DFT results

| crystal | symmetry | system | functional | calculated band gap [eV] |
|---|---|---|---|---|
| triclinic C8H10N2O6 | P1 | +2.4% [100] uniaxial strain | M11 | 9.78 |